Simulation summary

reaction AsH2(CF3)(g) + e⁻ → AsH2⁻(g) + CF3(g) by B2GP-PLYP-D3(BJ)//ωB97X-D3(BJ) (remark: not checked against measurements) -> 0 K thermochemical threshold energy 1.51 eV